Calculated properties

r²SCAN gives diffusion of the Si self-interstitial along the coincidence interface of tetragonal MoSi2(110) with Ru(0001) (matched at 7:19 surface cells, rotated by 4.2°, Ru strained by 1.6% and 1.3%) (remark: this method missed its lab check; an idealized interface; metastable, as the host can rebuild around the defect; the defect probably lies lower away from the interface) a segregation energy from the same defect in bulk MoSi2 (negative if bound) of -3.64 eV.

GGA-PBEsol gives diffusion of the Mo vacancy along the (103)[010] symmetric tilt grain boundary in C11b MoSi2 (remark: not checked against measurements) a segregation energy from the same defect in bulk MoSi2 (negative if bound) of -0.88 eV.

r²SCAN predicts that diffusion of the Si vacancy along the coincidence interface of tetragonal MoSi2(110) with β-Si3N4(0001) (matched at 3:1 surface cells, rotated by 29.9°, Si3N4 strained by 3.1% and 2.8%) (remark: this method missed its lab check; an idealized interface) has a segregation energy from the same defect in bulk MoSi2 (negative if bound) of -0.78 eV.